Simulation summary

## MgTiTe₂ (space group #164)
DFT (PBEsol) results
enthalpy of formation: -0.65 eV/atom

## LaB₄C₂ (space group #139)
r2SCAN meta-GGA results
enthalpy of formation: -0.19 eV/atom

## Na₃BS₃ (space group #167)
DFT (PBE) results
enthalpy of formation: -0.89 eV/atom

## LaAuO₂(SeO₄) (space group #12)
r2SCAN+rVV10 results
enthalpy of formation: -1.47 eV/atom

## CaTi₂B₆ (space group #191)
DFT (PBE) results
enthalpy of formation: -0.76 eV/atom

## URhPdGaGe (space group P4/nmm)
r2SCAN meta-GGA results
enthalpy of formation: -0.69 eV/atom

## full-Heusler TmNi₂Sn
r2SCAN meta-GGA results
enthalpy of formation: -0.49 eV/atom

## CsSbF₆ (space group #186)
DFT (PBE) results
enthalpy of formation: -2.53 eV/atom